Computed values

## 4H-SiC(0001), with one H on each top Si atom, after adsorbing 6.1 HF per nm², removal of one surface atom as SiF4(g), 0.98 nm² cell
rev-vdW-DF2//r²SCAN+rVV10 results
remark: not checked against measurements; a rebuilt layer, which a real surface needn't reach; an upper bound; on the hexagonally stacked one of this polytype's two terraces
removal energy at the easiest site found, with any ligands taken from the surface: 2.79 eV

## F-passivated Si(111) slab, one F per top Si atom, with 3.5 F per square nanometre adsorbed on it, removal of one surface atom as SiF3(g), 1.15 nm² slab cell
HSE06//r²SCAN+rVV10 results
remark: not checked against measurements; a rebuilt layer, which a real surface needn't reach; an upper bound
removal energy at the easiest site found, with any ligands taken from the surface: 2.93 eV